First-principles data

Calculations on the gas-phase ligand exchange SnCl2 + SiH3N(CH3)2 → Sn(N(CH3)2)Cl + SiH3Cl with ωB97X-D3(BJ) yield a Sn-N distance (new bond in the first product) of 2.01 Å, a Sn-N Mayer bond order (new bond in the first product) of 1.04, a Hirshfeld charge on the Sn in the first product of 0.40 e, a Si-Cl distance (new bond in the second product) of 2.05 Å, a Si-Cl Mayer bond order (new bond in the second product) of 1.13 and a Hirshfeld charge on the Si in the second product of 0.34 e.